Compound & Case & Theory & Remark & TS energy relative to separated reactants [eV] & Activation barrier from the adsorbed state [eV] & Inhibitor-induced shift in transition-state energy (inhibited minus uninhibited surface, each at its best site) [eV] \\
\hline
bare W(110) & reaction Hf(OtBu)4 → Hf(OtBu)3* + OtBu* (Hf(OtBu)4 = tetrakis(tert-butoxo)hafnium) at a full inhibitor layer of butanethiol (bound by BuSH → C4H9S* + ½ H2; 6.1 per nm²), less one molecule per cell,, 1.48 nm² cell & rev-vdW-DF2//r2SCAN+rVV10 & not checked against measurements; a surface atom is drawn up, over an unknown barrier; from a constrained structure, not a true saddle; the reference layer relaxed to a lower form & 6.10 & 6.97 & 8.33 \\